PBEsol predicts that CrCu5 (Cmmm, No. 65) (remark: not the ground state) has a lowest optical phonon frequency at Γ (imaginary shown as negative) of 158.0 cm⁻¹.